Within r2SCAN+U, LiNi2P3O10 in P21/m is found to have an electrons per atom (filled shells, Ni 3d) of 8.2, a band centre from the valence band top (filled shells, Ni 3d) of -2.30 eV, an electrons per atom (filled shells, P 3p) of 1.1, a band centre from the valence band top (filled shells, P 3p) of -5.95 eV, an electrons per atom (filled shells, O 2p) of 5.1 and a band centre from the valence band top (filled shells, O 2p) of -3.45 eV.
AgHI in C2/m was studied in r2SCAN+rVV10, where its electron mass (at 4° from a) equals 0.44 m_e, its electron mass (along b) equals 0.47 m_e and its electron mass (at 4° from the normal to the ab plane) equals 2.6 m_e.
Within r²SCAN, Ta14Ni in P42/mnm is found to have a states at the Fermi level of 0.83 per eV per atom.
Within r2SCAN+rVV10, Tl6CdI2Br6 in Fm-3m is found to have a band centre from the valence band top (filled shells, I 5p) of -1.94 eV, an electrons per atom (filled shells, Br 4p) of 5.5 and a band centre from the valence band top (filled shells, Br 4p) of -1.99 eV.
Within HSE06, Ca2P2Se6 in R-3 is found to have a theoretical least direct gap of 3.28 eV and a theoretical band gap with spin-orbit coupling of 3.23 eV.
Within r²SCAN, Sr2PtAg3Sn4 in P-4m2 is found to have a nearest neighbours (Ag–Sn) of 2.71 Å, a nearest neighbours (Pt–Sn) of 2.71 Å and a nearest neighbours (Sr–Pt) of 3.57 Å.
Sr2Au5Ge in I4mm was studied in r²SCAN, where its quadrupole coupling size (Ge) equals 7.26 MHz and its highest NQR line (Ge) equals 1.21 MHz.
Li2Pt3Sb2 in R3m was studied in r²SCAN, where its states at Fermi level with spin-orbit coupling equals 0.45 per eV per atom.
Within r²SCAN, PdAg in C2/m is found to have a nearest neighbours (Pd–Pd) of 2.78 Å and a nearest neighbours (Pd–Ag) of 2.81 Å.
Sr4(CN2)N2 in Pnma was studied in r²SCAN, where its distance to the next valence band equals 0.00 eV.
Mg2Au5Ge in Cmmm was studied in r²SCAN, where its field gradient Vzz (Mg) equals -0.29 ×10²¹ V/m², its field gradient's asymmetry (Mg) equals 0.70, its quadrupole coupling size (Mg) equals 1.41 MHz, its highest NQR line (Mg) equals 0.392 MHz, its field gradient Vzz (Ge) equals 4.80 ×10²¹ V/m² and its field gradient's asymmetry (Ge) equals 0.65.
Within r²SCAN, beta-LiRhO2 is found to have a mean Bader charge (Li) of 0.92 e, a mean Bader charge (Rh) of 1.30 e and a mean Bader charge (O) of -1.11 e.
Sr2TeS in R-3m was studied in r2SCAN + spin-orbit coupling, where its valence spin splitting equals 0.00 meV, its valence spin splitting coefficient α equals 0.00 eV Å, its conduction spin splitting equals 0.00 meV and its conduction spin splitting coefficient α equals 0.00 eV Å.
Within r²SCAN, strontium tetraborate in Pmn21 is found to have an electron density of states mass of 1.4 m_e, an effective density of conduction states at 300 K of 4.1e+19 per cm³, a distance to the next conduction band of 0.27 eV, a hole mass of 5.2 m_e, a hole density of states mass of 10 m_e and an effective density of valence states at 300 K of 8.4e+20 per cm³.
Cr2Ta2O11 in R-3m was studied in r2SCAN+rVV10, where its elastic constant (C11) equals 194 GPa, its elastic constant (C12) equals 66.6 GPa, its elastic constant (C13) equals 27.4 GPa, its elastic constant (C33) equals 24.7 GPa, its elastic constant (C44) equals 43.7 GPa and its elastic constant (C14) equals 16.5 GPa.
Hf2TaPd in P4/mmm was studied in r²SCAN, where its plasma frequency equals 5.19 eV, its rms Fermi velocity equals 5.44 ×10⁵ m/s, its resistivity times mean free path equals 10.2 ×10⁻¹⁶ Ω m², its lowest plasma frequency equals 3.64 eV, its highest plasma frequency equals 5.81 eV and its resistivity times mean free path along best axis equals 8.33 ×10⁻¹⁶ Ω m².